First-principles data

[r²SCAN] ScRuP (P-62m): volume = 14.9 A^3/atom
[r²SCAN+rVV10 with HSE06 band edges] Hg2P2Se6 (C2/c), As on Se's site, site 8f at 0.13 0.2 0.61, in the growth that favours it most: formation energy (charge +3, Fermi level at VBM) = -0.10 eV, formation energy (charge +2, Fermi level at VBM) = 0.36 eV, formation energy (charge +1, Fermi level at VBM) = 0.52 eV, formation energy (charge 0, Fermi level at VBM) = 1.00 eV, formation energy (charge -1, Fermi level at VBM) = 1.61 eV
[r²SCAN] BaCu4S3 (Cmcm), self-trapped hole (remark: The perfect crystal gains by a distortion that a defect or a carrier set off in another calculation, so it is probably unstable at 0 K, and these numbers are for the undistorted form; no self-trapped carrier was found): trapping energy E_trap = 0.00 eV
[r²SCAN+rVV10 with HSE06 band edges] SiSe2 (I-42d), Br on Se's site: charge-state transition level (+/0) referenced to the VBM = 1.95 eV, charge-state transition level (+/0) under the CBM = 1.32 eV, charge-state transition level (0/-) referenced to the VBM = 2.15 eV, charge-state transition level (0/-) under the CBM = 1.12 eV
[r²SCAN with HSE06 band edges] Ba3Bi2(PO4)4 (C2/c), F_O, site 8f at 0.07 0.09 0.05, in the growth that favours it most: formation energy for EF in the middle of the band gap = 0.25 eV
[HSE] monoclinic HfO2 (P21/c), Al on Hf's site next to In on Hf's site (remark: the host may rearrange around Al_Hf–In_Hf(0)): total spin moment for q = 0 = 0 Bohr magnetons
[r²SCAN+rVV10] Cu3TaTe4 (P-43m), (100) surface, ending in half a plane of Cu over 2 Te: displacement of surface copper atoms away from the middle of the slab = -0.38 angstrom
[HSE] Ba2WO3F4 (Cc), W_i (remark: further charges may be stable): charge-state transition level (6+/5+) referenced to the VBM = 1.59 eV, charge-state transition level (6+/5+) under the CBM = 3.70 eV, charge-state transition level (5+/4+) referenced to the VBM = 2.84 eV, charge-state transition level (5+/4+) under the CBM = 2.46 eV, charge-state transition level (4+/3+) referenced to the VBM = 3.20 eV, charge-state transition level (4+/3+) under the CBM = 2.09 eV
[r²SCAN with HSE06 band edges] half-Heusler ScNiBi, V_Sc: charge-state transition level (0/-) referenced to the VBM = 0.01 eV, charge-state transition level (0/-) under the CBM = 0.25 eV, charge-state transition level (-/2-) referenced to the VBM = 0.06 eV, charge-state transition level (-/2-) under the CBM = 0.21 eV, charge-state transition level (2-/3-) referenced to the VBM = 0.13 eV, charge-state transition level (2-/3-) under the CBM = 0.13 eV
[r²SCAN] ordered Hf0.75Zr0.25O2 (P-1), (11-2)-oriented surface, 2 O termination above 2 O and 2 O: surface formation energy = 1.23 J/m²
[HSE] InGaZnO4 (P2/m), Al on Zn's site next to F on O's site, an ordered alloy: total spin moment for q = +2 = 0 Bohr magnetons
[r²SCAN with HSE06 band edges] strontium nickel fluoride (SrNiF6) (R-3m), Na_Sr (remark: further charges may be stable): photoluminescence linewidth at 300 K for recombination of a conduction-band electron with the defect in charge state 0 = 0.53 eV